Simulation summary

Within r2SCAN, off-center F on Al's site in Ru2Al3 [I4/mmm, No. 139] (Al site, Wyckoff 4e) is found to have an Ω_rel (supercell size: 245 sites) of -1.0 Å3, a distance from the point-defect atom to the closest aluminum atom of 2.02 Å, an off-center displacement of the F defect atom of 0.93 Å and a Bader charge of the F defect atom of -0.93 e.

NH2 over a complete fcc-hollow H adlayer on Ru(0001) (associative (non-dissociative) adsorption at 0.99 nm⁻²) was studied in vdW-DF2 (remark: not checked against measurements; at best metastable, as a reacted form is lower in r2SCAN+rVV10; a bond of the surface opens), where its adsorption energy, defined as E(adsorbate/surface) − E(surface) − E(free adsorbate) equals -1.70 eV.

Within RPBE at r2SCAN's lattice, the (C_Si–Cl_i) defect complex in elemental silicon-I (charge +1, C1 symmetry, local vibrational mode: the highest of 3, mainly a stretch of Si-C) is found to have a harmonic vibrational frequency (64-site supercell, single k-point) of 641 cm^-1.

the acid ionization [RuO2F(OH)(H2O)](aq) ⇌ H⁺(aq) + [RuO2F(OH)2]⁻(aq) was studied in r2SCAN-D4/SMD//B3LYP-D4 with 12 explicit outer waters (remark: the same calculation in ωB97M-V/SMD missed its lab check; the method's mean absolute error on like measurements is 2.6 log units; a closed shell was kept, though an open one is lower), where its pKa (25 °C) equals 2.3.